{"compound": "Cs3Sn4Cl12", "space_group": "Im-3m", "method": "r2SCAN+rVV10", "calculated band gap [eV]": 0.00}
{"compound": "ZrRhIrAl intermetallic", "space_group": "F-43m, No. 216", "method": "r2SCAN", "mean Bader charge (Zr) [e]": 1.77, "mean Bader charge (Rh) [e]": -1.27, "mean Bader charge (Ir) [e]": -2.25, "mean Bader charge (Al) [e]": 1.76}
{"compound": "TaCo2Ir intermetallic", "space_group": "P4/mmm, No. 123", "method": "r2SCAN", "states at Fermi level with spin-orbit coupling [per eV per atom]": 0.57, "cohesive energy with spin-orbit coupling [eV/atom]": 6.11}
{"compound": "C16H36Cu2F12N6O4P2", "space_group": "P-1", "method": "r2SCAN+rVV10", "electrons per atom (filled shells, F 2p)": 5.4, "band centre from the valence band top (filled shells, F 2p) [eV]": -5.83}
{"compound": "Fe6CoRu intermetallic", "space_group": "R-3m, No. 166", "system": "99Ru Mössbauer spectrum", "method": "r2SCAN", "isomer shift against Ru metal (Ru) [mm/s]": -0.07, "quadrupole coupling (Ru) [mm/s]": -0.02, "field gradient Vzz (Ru) [×10²¹ V/m²]": -0.28, "field gradient's asymmetry (Ru)": 0.00}
{"compound": "YPd2Pt intermetallic", "space_group": "P4/mmm, No. 123", "method": "r2SCAN", "unscreened plasma energy of free electrons [eV]": 5.01, "least unscreened plasma energy over polarisations [eV]": 4.70, "lowest plasmon [eV]": 8.54, "sunlight absorbed by an opaque piece [%]": 48, "daylight through a 10 nm film [%]": 15, "width of hyperbolic range [eV]": 0.00}
{"compound": "BaSrGeO4", "space_group": "P2_1/m, No. 11", "method": "r2SCAN", "elastic constant (C44) [GPa]": 19.8, "elastic constant (C55) [GPa]": 37.4, "elastic constant (C66) [GPa]": 8.5, "elastic constant (C15) [GPa]": -27.5, "elastic constant (C25) [GPa]": -1.9, "elastic constant (C35) [GPa]": -5.1}
{"compound": "chromium nitride (CrN)", "space_group": "P6_3/mmc, No. 194", "method": "r2SCAN", "colour CIELAB (L*)": 73, "colour CIELAB (a*)": -4, "colour CIELAB (b*)": 4, "colour CIELAB (C*)": 5}
{"compound": "europium gadolinium aluminum oxide (EuGdAl3O7)", "space_group": "P2_1, No. 4", "method": "r2SCAN", "nearest neighbours (Al–O) [Å]": 1.73, "nearest neighbours (Gd–O) [Å]": 2.36, "nearest neighbours (Eu–O) [Å]": 2.52}
{"compound": "NiScIO6", "space_group": "P-31c, No. 163", "method": "r2SCAN shifted to the HSE06 gap", "refractive index at long wavelengths": 2.01, "electronic permittivity": 4.02, "refractive index at 589 nm": 2.05, "birefringence at long wavelengths": 0.093, "birefringence at 589 nm": 0.095, "Abbe number": 32}
{"compound": "Y4ScIn5 intermetallic", "space_group": "P4/mmm, No. 123", "method": "r2SCAN", "field gradient Vzz (Sc) [×10²¹ V/m²]": 0.24, "field gradient's asymmetry (Sc)": 0.00, "quadrupole coupling size (Sc) [MHz]": 1.30, "highest NQR line (Sc) [MHz]": 0.279}
{"compound": "strontium bismuth telluride (Sr4BiTe3)", "space_group": "Pm-3m, No. 221", "method": "r2SCAN+rVV10", "unscreened plasma energy of free electrons [eV]": 2.06, "lowest plasmon [eV]": 1.08, "width of clear window above plasmon [eV]": 0.00, "sunlight absorbed by an opaque piece [%]": 78, "daylight through a 10 nm film [%]": 88, "mean interband ε2 from 800 to 2500 nm": 2.8}
{"compound": "BaAg3Cd2", "space_group": "P6/mmm", "method": "r2SCAN", "volume [Å³ per atom]": 24.1}
{"compound": "lanthanum zinc gallium germanide (La3ZnGa3Ge2)", "space_group": "P-62m, No. 189", "method": "r2SCAN", "field gradient Vzz (La) [×10²¹ V/m²]": 8.01, "field gradient's asymmetry (La)": 0.33, "quadrupole coupling size (La) [MHz]": 39.9, "highest NQR line (La) [MHz]": 8.46, "field gradient Vzz (Zn) [×10²¹ V/m²]": -1.99, "field gradient's asymmetry (Zn)": 0.00}
{"compound": "CsPuRuO6", "space_group": "Imma", "method": "r2SCAN+U", "energy above hull [meV/atom]": 112, "density [g/cm³]": 6.44}
{"compound": "yttrium molybdenum oxide (YMoO3)", "space_group": "Pnma, No. 62", "method": "r2SCAN+U", "elastic constant (C44) [GPa]": 48.6, "elastic constant (C55) [GPa]": 99.1, "elastic constant (C66) [GPa]": 76.1}